First-principles data

* adsorbate-free Cu(100), Ru atom (bonded to H and 6 C, and to 4 Cu of the surface) of intact adsorbed Ru(EtCp)2, surface coverage 0.99 nm⁻²: RPBE ΔSCF on r²SCAN+rVV10 geometries (remark: not checked against measurements; partly dissociated, with a bond stretched by over 18%; less sure for a transition metal in a compound) core-level Ru 3d5/2 binding-energy shift (relative to Ru bonded to 10 C in gaseous Ru(EtCp)2, after adding the adsorbate-free surface's work function) -1.38 eV